DFT results

Q: What does r²SCAN+rVV10 give for CaN$_2$F$_2$ (C2/m, #12)?
A: The electrons per atom (filled shells, N 2p) is 3.0, the band centre from the valence band top (filled shells, N 2p) is -3.11 eV, the electrons per atom (filled shells, F 2p) is 5.8 and the band centre from the valence band top (filled shells, F 2p) is -0.71 eV.